Computed values

When cubic Ba₂ZrSnO₆ [Fm3̄m, No. 225] (on the lattice of Ba2TiSnO6) is calculated with PBE (remark: without LO-TO splitting), the maximum zone-center phonon frequency (no LO-TO splitting) is 820 cm^-1.

When Sn2SSe [R-3m] is calculated with LDA, the formation energy is -0.43 eV atom⁻¹.

We ran PBEsol on orthorhombic Ta₂VSi₆ [C222, No. 21] and found that its a-axis length is 4.671 Å, its b is 8.184 Å, its c-axis lattice parameter is 6.482 Å, its mass per unit volume is 7.791 g/cm³ and its mean NN distance is 2.516 Å.

When orthorhombic LuScInN₃ [Imm2, No. 44] is calculated with PBEsol, the harmonic mean of the directional hole effective masses is 0.599 m0, the shear modulus (VRH average) is 118.8 GPa, the VRH-averaged elastic modulus E is 294.9 GPa, the ν_VRH is 0.241 and the longitudinal acoustic velocity (polycrystalline average) is 6.418 km/s.

We ran PET-OMat-S (machine-learned potential) on Co3TeO6 [R3] (remark: not the ground state) and found that its K0 is 146 GPa.

We ran HSE06 on orthorhombic Al₃As₂Sb [Imm2, No. 44] (+2.4% uniaxial strain along [100], other dimensions held) and found that its calculated Eg is 1.81 eV.

When cubic Zr₆Fe₇Zn₁₆ [Fm3̄m, No. 225] is calculated with PBE, the highest spin magnetic moment among all atomic sites is 2.470 Bohr magnetons.

We ran PBEsol on monoclinic Nb₂O₅ [P2/m, No. 10] and found that its ΔE relative to I4/mmm is -122.2 meV atom⁻¹.

When rhombohedral ScInGa₂Se₆ [R3, No. 146] is calculated with PBEsol, the harmonic mean of the directional hole effective masses is 0.656 m0.

We ran PET-OMat-S (machine-learned potential) on A15 V₃Ga [Pm3̄n, No. 223] (-1% biaxial strain in the (001) plane) and found that its atomic volume is 13.7 A^3/atom.

When tetragonal GeSc₂Te₄ [I4̄m2, No. 119] is calculated with LDA, the lowest zone-centre optic mode frequency (negative when imaginary) is -29.36 cm^-1.

We ran PBEsol on CeLi2P2 [P4/nmm] (on the lattice of CeRh2P2) and found that its mean density of states in a window of roughly ±0.2 eV centred on EF is 1.359 states/eV per atom, its DOS spin polarization near EF is 84.65 % and its highest spin magnetic moment among all atomic sites is 0.745 Bohr magnetons.